Computed values

* IrCuSi2 (space group C2/c): PBEsol heat of formation -0.43 eV/atom
* Gd₄O₅ (space group No. 108): r2SCAN+rVV10 maximum local moment m_max 6.97 μ_B, saturation magnetisation μ_0M_s 0.00 T, magnetic energy difference ΔE = E_other − E_FM (lowest-energy other order) -8 meV per magnetic atom
* Ba2ReO3N (space group Immm): r²SCAN heat of formation -2.10 eV/atom
* AuInGa₂O₆ (space group No. 2): r²SCAN crystallographic density D_x 8.10 g/cm3, formation energy with respect to competing phases 14 meV atom⁻¹, cohesive energy 4.39 eV/atom
* Mn2Ru3Sn (space group P-3m1): r²SCAN modulus of rigidity 105 GPa, E 268 GPa
* Ca₅P₃(010) surface (space group No. 63): r2SCAN+rVV10 work function φ 2.91 eV
* AgAuNb₄Br₄F₂₄(011̄) surface (space group No. 2): r2SCAN+rVV10 specific surface energy 0.20 J m-2
* titanium monosilicide (space group No. 63): the RPA on a reaction (on r2SCAN's orbitals) energy released by reactive uptake of H₂ in the random-phase approximation 0.00 eV per molecule
* Ti3NbGe2 (space group P-62m): r²SCAN crystallographic density D_x 6.36 g/cm3, formation energy with respect to competing phases 74 meV atom⁻¹, cohesive energy 5.29 eV/atom, Fermi-level density of states 0.40 per eV per atom
* Fe₈NiRh₇ (space group No. 221): r²SCAN volume per atom 13.2 Å³/atom
* iron(III) oxide (space group No. 33): r2SCAN+U modulus of rigidity 65.6 GPa, E 176 GPa; vs experimental value: Fe2O3 (hematite, R-3c): Young's modulus 275 GPa; Fe2O3 (trigonal, R-3c): shear modulus 93 GPa (polycrystal, 293 K, isotropic average from single-crystal data)
* MgBe₂O₃ (space group No. 169): r²SCAN volume per atom 8.5 Å³/atom
* Hf₂Se₃(001) surface (space group No. 70): r²SCAN specific surface energy 0.54 J m-2
* TaPtCu (space group No. 62): r²SCAN (remark: the magnetic order is undecided) total magnetic moment per atom 0.26 μB/atom
* SiS2 (space group P42/nmc): HSE06 calculated energy gap 2.54 eV
* In₃NbS₆ (space group No. 1): r2SCAN+rVV10 (remark: the magnetic order is undecided) total magnetic moment per atom 0.00 μB/atom
* Y₃TiO₆ (space group No. 14): r2SCAN+U (remark: the magnetic order is undecided) total magnetic moment per atom 0.10 μB/atom
* Li₂MgFeO₄ (space group No. 31): r2SCAN+U incompressibility 67 GPa
* MgAl₂SiO₆ (space group No. 14): r²SCAN heat of formation -3.17 eV/atom
* Ni₅Zn (space group No. 59): r²SCAN volume per atom 10.9 Å³/atom
* vanadium(V) oxide (space group No. 129): r2SCAN+rVV10 modulus of rigidity 34 GPa, E 87 GPa
* NbNiAs (space group No. 62): PBEsol heat of formation -0.61 eV/atom
* CoPd5Si2 (space group P21/m): r²SCAN volume per atom 14.2 Å³/atom
* Na2Se2O7 (space group P-1): HSE06 calculated E_g (direct) 5.32 eV, crystallographic density D_x 3.17 g/cm3, formation energy with respect to competing phases 5 meV atom⁻¹